First-principles data

Hf3TeSe (space group Cmcm, No. 63) by rVV10 => density of states within about 0.4 eV of the Fermi energy 0.513 states/eV per atom, G_VRH 30.44 GPa, E_Hill 76.07 GPa, Γ-point frequency of the computational cell's topmost phonon branch 187.5 cm⁻¹, enthalpy of mixing ΔH_mix from the I4/mmm end members Hf3Te2 and Hf3Se2 7.417 meV atom⁻¹, Voigt-Reuss-Hill Poisson ratio ν_VRH 0.249
Cs3ClBr2 (space group P-3m1, No. 164) by PBEsol+SOC => cell volume per atom 45 Å3/atom
TiAs (space group P63/mmc, No. 194), +4.5% uniaxial strain along [11-20] by hybrid DFT (HSE06) => cell volume per atom 17 Å3/atom
Ga2BP3 (space group Cmc21) by PET-MAD-S 1.6 (machine-learned potential) => G_VRH 72.69 GPa, E_Hill 175.8 GPa, Γ-point frequency of the computational cell's topmost phonon branch 676.5 cm⁻¹, enthalpy of mixing ΔH_mix from the P63mc end members GaP and BP 94.17 meV atom⁻¹, Voigt-Reuss-Hill Poisson ratio ν_VRH 0.209, Vickers hardness (empirical model) 10.98 GPa
Ge3S2Se (space group C2/c, No. 15) by DFT (r2SCAN) (remark: without LO-TO splitting) => highest optical phonon frequency at Γ 218 cm⁻¹
RbN3 (space group R-3m, No. 166) by PET-MAD-S 1.6 (machine-learned potential) => lowest optical phonon frequency at Γ (imaginary shown as negative) 121.3 cm⁻¹
Pb2TaO4 (space group I4/mmm, No. 139), at 2 GPa by MACE-MPA-0 (machine-learned potential) (remark: without LO-TO splitting) => highest optical phonon frequency at Γ 523 cm⁻¹
TaNiSi (space group P-6m2, No. 187) by DFT (r2SCAN) => density of states within about 0.2 eV of the Fermi energy 0.448 states/eV per atom, mean Fermi speed 2.872 10⁵ m/s
Sn3AsO4F3 (space group R3, No. 146) by DFT (r2SCAN) => cell volume per atom 18 Å3/atom
Nb2W (space group I4/mmm, No. 139) by hybrid DFT (HSE06) => density of states within about 0.2 eV of the Fermi energy 0.861 states/eV per atom, mean Fermi speed 5.665 10⁵ m/s
Y3PdAl3Si2 (space group P-62m) by DFT-PBEsol => bulk modulus 102 GPa
ScZr2MgN (space group P4/mmm), +2.4% biaxial strain in the (001) plane, other dimensions held by DFT (r2SCAN) (remark: without LO-TO splitting) => highest optical phonon frequency at Γ 502 cm⁻¹
Cd2HgSeTe2 (space group Cm, No. 8) by Stillinger-Weber (force field) (remark: without LO-TO splitting) => highest optical phonon frequency at Γ 233 cm⁻¹
Cd4HgSeTe4 (space group I-4, No. 82), -1.2% uniaxial strain along [110] by DFT (r2SCAN) => lowest optical phonon frequency at Γ (imaginary shown as negative) 31.72 cm⁻¹
Ge3Sn3S4Se2 (space group P3m1, No. 156) by DFT (LDA) => E_f -0.4 eV atom⁻¹
La4SnPb3O4 (space group I4mm, No. 107) by MACE-MPA-0 (machine-learned potential) => Γ-point frequency of the computational cell's topmost phonon branch 454.7 cm⁻¹, enthalpy of mixing ΔH_mix from the P4/nmm end members LaSnO and LaPbO 2.043 meV atom⁻¹
Sc4PS4 (space group I4/m, No. 87) by DFT-PBEsol => bulk modulus 81 GPa
LiK2BiI6 (space group R3) by DFT-PBEsol => cell volume per atom 40 Å3/atom
ordered Ta1.5Nb0.5C (space group Pm, No. 6) by DFT (LDA) => density of states within about 0.2 eV of the Fermi energy 0.275 states/eV per atom
Hf2TiGeC4 (space group P3m1, No. 156), on the lattice of Hf2TiSiC4 by optB88-vdW => calculated energy band gap 0.8 eV
AuMgBi (space group P3m1) by hybrid DFT (HSE06) => bulk modulus 43 GPa
K2HSBr (space group P21/m, No. 11) by DFT (LDA) => average electron effective mass 0.37 m0
YSc3S8 (space group P1, No. 1) by DFT (r2SCAN) => average electron effective mass 0.49 m0
Re2NiSn3 (space group Cmmm, No. 65) by hybrid DFT (HSE06) => density of states within about 0.4 eV of the Fermi energy 0.348 states/eV per atom